Crystal; Space group; System; Method; Remark; Result
ordered HgS₀.₂₅Te₀.₇₅; Cm, No. 8; -; Stillinger-Weber (force field); -; lowest optical phonon frequency at Γ (imaginary shown as negative) 39.95 cm-1
Nb₆IrAl; Pm3̄, No. 200; using the W₆IrAl cell parameters; DFT-HSE06; -; calculated bandgap energy 0.00 eV
ordered Hg₀.₄Mg₀.₆S₀.₄Te₀.₆; Imm2, No. 44; -; DFT-HSE06; -; "calculated Eg (direct) 1.107 eV; hole effective mass mh* harmonically averaged over directions 0.343 m0"
ScGe2SbS5; Cm; -; optPBE-vdW; -; E_f -0.82 eV atom⁻¹
YAgSe₂; C2/m, No. 12; +1% isotropic strain within the (010) plane; DFT-PBEsol; -; "energy relative to the unstrained structure 1.226 meV/atom; direction-averaged in-plane stress σip (positive for tension) 0.783 GPa"
tetragonal strontium hafnate; -; +3% isotropic strain within the (001) plane; PET-OMAD-S+D3(BJ) (machine-learned potential); -; "energy relative to the unstrained structure 22.00 meV/atom; direction-averaged in-plane stress σip (positive for tension) 8.546 GPa"
ordered Sn₀.₅Ge₀.₂₅Si₀.₂₅; P3m1, No. 156; -; DFT-HSE06; -; "near-Fermi-level density of states (DOS, window half-width ≈ 0.2 eV) 0.084 states/eV per atom; modulus of rigidity (Hill average) 35.72 GPa; E_VRH 88.81 GPa; elastic stiffness coefficient c11 104.3 GPa; elastic stiffness coefficient c12 36.07 GPa; elastic stiffness coefficient c13 26.32 GPa"
ordered BeSn₀.₅Si₀.₅P₂; I4̄, No. 82; +3% isotropic strain within the (001) plane; DFT-HSE06; -; calculated Eg (direct) 1.882 eV
Cs₂AgCl; Cmcm, No. 63; -; DFT (LDA); -; lowest optical phonon frequency at Γ (imaginary shown as negative) 17.18 cm-1
Cd8Al; I4/mmm; -; DFT-HSE06; -; atomic volume 21.8 Å³/atom
zirconium tetrafluoride (ZrF₄); Fddd, No. 70; using the PtF₄ cell parameters; DFT-r2SCAN; without LO-TO splitting; highest phonon wavenumber at q = 0 (without LO–TO splitting) 551 cm-1
YB; R3̄m, No. 166; -; DFT-r2SCAN; -; "lattice parameter a 3.347 angstrom; cell length c 21.30 angstrom; mass density 4.808 g cm⁻³; ⟨dNN⟩ 2.306 angstrom"
CaBiS2Br; C2/m; -; DFT-r2SCAN; -; effective mass of electrons 0.41 m0
ZnY₂ScC; P4/mmm, No. 123; -; DFT-PBEsol; without LO-TO splitting; highest phonon wavenumber at q = 0 (without LO–TO splitting) 454 cm-1
CuInGeS₄; I4̄, No. 82; +2% isotropic strain within the (100) plane; SevenNet-l3i5 (machine-learned potential); -; atomic volume 23.4 Å³/atom
WZrC₂; P6̄, No. 174; using the WTiC₂ cell parameters; DFT-PBEsol; -; near-Fermi-level density of states (DOS, window half-width ≈ 0.4 eV) 0.510 states/eV per atom
Sr₂H₂BrI; P4mm, No. 99; -; DFT-PBEsol; -; low-frequency dielectric constant 9.2
BNbO4; F-43m; -1% biaxial strain in the (001) plane; SevenNet-0 (machine-learned potential); -; "energy relative to the unstrained structure 1.210 meV/atom; direction-averaged in-plane stress σip (positive for tension) -1.039 GPa"
Ag₂ZnPbS₄; I4̄, No. 82; -; DFT-PBEsol; without LO-TO splitting; highest phonon wavenumber at q = 0 (without LO–TO splitting) 293 cm-1
Mg2Sn2Se3Te; Cm; -1% biaxial strain in the (100) plane; DFT (LDA); -; "energy relative to the unstrained structure 1.272 meV/atom; direction-averaged in-plane stress σip (positive for tension) -0.861 GPa"
TiSeTe; P3̄m1, No. 164; -; rVV10; -; lowest optical phonon frequency at Γ (imaginary shown as negative) 28.09 cm-1
InGa₂N₃; Imm2, No. 44; +2% isotropic strain within the (100) plane; DFT-PBEsol; -; atomic volume 13.0 Å³/atom
In3Al2PAs4; R3m; -; PET-MAD-S 1.6 (machine-learned potential); without LO-TO splitting; highest phonon wavenumber at q = 0 (without LO–TO splitting) 373 cm-1
Fr₃CsBr₄Cl₄; Amm2, No. 38; -; DFT-PBEsol; -; incompressibility 9 GPa